{"compound": "InIr2Lu", "space_group": "Fm-3m", "method": "DFT (r2SCAN)", "formation energy [eV per atom]": -0.66}
{"compound": "LiOH·2H2O", "space_group": "P1", "method": "r2SCAN+D4", "magnetic moment [μB per atom]": 0.00}
{"compound": "FK2O5V", "space_group": "Pnma", "method": "DFT (r2SCAN)", "density [g/cm³]": 2.69, "energy above competing phases [meV/atom]": 138, "cohesive energy [eV/atom]": 4.32}
{"compound": "CrMn3Te4", "space_group": "P63/mmc", "method": "r2SCAN+rVV10", "volume [Å³ per atom]": 23.8}